First-principles data

Formula; Space group; Theory; Remark; Energy of mixing from WMoO6 and CrMoO6 in the P4cc structure [meV/atom]
CrWMo2O12 (chromium tungsten molybdenum oxide); #75; B3LYP; doubtful: it includes the strain energy of another functional's geometry; 25.23